crystal & case & theory & remark & result \\
\hline
baddeleyite-type HfO$_{2}$ & Ir$_\text{i}$, most stable configuration of each charge state & HSE06 hybrid DFT & the supercell may bias an open shell's anisotropy; not checked against measurements & (+2/+1) charge transition level above the VBM at -1.5% hydrostatic volume change 2.334 eV; (+2/+1) charge transition level above the VBM at +1.5% hydrostatic volume change 2.292 eV; (+2/+1) charge transition level above the VBM at -2% biaxial strain in the (001) plane 2.530 eV; (+2/+1) charge transition level above the VBM at +2% biaxial strain in the (001) plane 2.166 eV; CTL (+2/+1) referenced to the valence band edge at -1% strain, uniaxial loading along [100] 2.418 eV; CTL (+2/+1) referenced to the valence band edge at +1% strain, uniaxial loading along [100] 2.190 eV \\
Si & nearest-neighbor As$_\text{Si}$–V$_\text{Si}$ pair, most stable configuration of each charge state & HSE06 hybrid DFT & - & (+1/0) charge transition level above the VBM at -1.5% hydrostatic volume change 0.164 eV; (+1/0) charge transition level above the VBM at +1.5% hydrostatic volume change 0.234 eV; charge transition level ε(+1/0) relative to the VBM at -2% biaxial strain in the (001) plane, most favorable defect orientation 0.063 eV; charge transition level ε(+1/0) relative to the VBM at +2% biaxial strain in the (001) plane, most favorable defect orientation 0.072 eV; CTL (+1/0) from the valence band edge at -1% strain, [110] uniaxial loading, most favourable orientation 0.083 eV; CTL (+1/0) from the valence band edge at +1% strain, [110] uniaxial loading, most favourable orientation 0.174 eV \\